DFT results

HSE gives cobalt on the aluminum site in 2H-aluminum nitride (charge -2, spin 1, about C1 symmetry, nucleus: Al with 4 N at 1.81 to 1.92 Å, 3.15 Å from the atom with the most spin) (remark: the isotropic part lacks core polarization) a smallest-magnitude principal value of the ²⁷Al hyperfine tensor of 2.83 MHz, an aluminum-27 A-tensor principal value ranked second by magnitude of 3.02 MHz and a largest-magnitude principal value of the ²⁷Al hyperfine tensor of 4.86 MHz.